B3LYP-D4/C-PCM run on the first transition state in the aqueous cleavage of the Si-O bond of Si(OSiH3)2(OH)-OSiH3 (a cluster model of SiO2) by HF with H3PO4, 3 further explicit waters, etchant at 1 mol/L, its parts already together, associative path; at this point: Si-F forms finished: internuclear distance of the scissile Si–O bond to the leaving group = 1.633 angstrom, modulus of the imaginary frequency ω_i = 131 1/cm, Si···F distance for the bond being formed = 2.142 angstrom, entering group–reaction centre–leaving group angle = 82 degrees
ωB97X-D3(BJ) run on saddle point of the gas-phase Si(CH3)3(OCH3) + Si(OH)(OSiH3)3 → Si(OH)(CH3)3 + Si(OCH3)(OSiH3)3 reaction, singlet path; second reactant: a molecular model of a lone silanol; surface modeled: silica finished: Si-O distance (shorter breaking bond) = 1.73 Å, Si-O Mayer bond order (shorter breaking bond) = 0.85, Si-O distance (longer breaking bond) = 1.91 Å, Si-O Mayer bond order (longer breaking bond) = 0.57, Si-O distance (shorter forming bond) = 1.85 Å, Si-O Mayer bond order (shorter forming bond) = 0.66
B3LYP-D4/C-PCM run on first transition state in the aqueous cleavage of the Si-O bond of Si(OSiH3)3-OH (a cluster model of SiO2) by HF with H3PO4, 3 further explicit waters, etchant at 1 mol/L, its parts already together, associative path; at this point: Si-F forms and H transfer finished: internuclear distance of the scissile Si–O bond to the leaving group = 1.670 angstrom, modulus of the imaginary frequency ω_i = 156 1/cm, Si···F distance for the bond being formed = 2.118 angstrom, entering group–reaction centre–leaving group angle = 82 degrees
B3LYP-D4/C-PCM run on second transition state for Si–O bond cleavage in the SiO2 cluster model Si(OH)2F-OSi(OH)3 by H3PO4 and H3O⁺ in aqueous solution, 3 further explicit waters, etchant at 1 mol/L, its parts already together, associative path; at this point: H transfer finished: internuclear distance of the scissile Si–O bond to the leaving group = 1.931 angstrom, modulus of the imaginary frequency ω_i = 513 1/cm